DFT results

Within hybrid DFT (HSE06), tetragonal Ir2CoAl3 (space group P4/mmm, no. 123) is found to have a calculated E_gap of 0.00 eV.
Within GW (G0W0@r²SCAN), monoclinic PbCd3TeSSe2 (space group Cm, no. 8) is found to have a calculated E_gap of 2.19 eV.
tetragonal tantalum diarsenide (TaAs2) (space group P4/nmm, no. 129) was studied in DFT (r2SCAN), where its formation energy equals -0.26 eV/atom.
Within DFT (r2SCAN), orthorhombic NbRh5 (space group Cmmm, no. 65) (under biaxial strain of +2.4% in the (001) plane) (remark: without LO-TO splitting) is found to have a top zone-centre optical mode of 234 cm-1.
tetragonal Ru2GeZn (space group P4/mmm, no. 123) was studied in DFT-PBEsol, where its bulk modulus B equals 219 GPa.
Within hybrid DFT (HSE06), tetragonal LaPdBi2 (space group P4/nmm, no. 129) (remark: without LO-TO splitting) is found to have a top zone-centre optical mode of 138 cm-1.
tetragonal ZrSn3O8 (space group I-42m, no. 121) was studied in SevenNet-0 (machine-learned potential), where its cell volume per atom equals 12.0 Å3/atom.
Within DFT (r2SCAN), rhombohedral KHBr2 (space group R-3m, no. 166) (in the KHCl2 lattice) is found to have an ε(0) of 5.2.